DFT results

HSE06 predicts that a pair made of tantalum on the hafnium site and a missing oxygen atom (Ta_Hf–v_O) in HfZrO4 (hafnium zirconate) (Pc, No. 7) (chemically ordered alloy) (remark: some electrons of Ta_Hf(-3) may be the host's own) has a complex binding energy for (Ta_Hf-v_O)[3-] formed from Ta_Hf[3-] + v_O[0] (energy cost of separating the pair) of 1.25 eV.
r2SCAN predicts that a (10-11) slab of lead tantalum sulfide (PbTaS2) (P6_3/mmc, No. 194) (terminated by a half layer of S over Pb) has an E_vac − EF of 4.78 eV.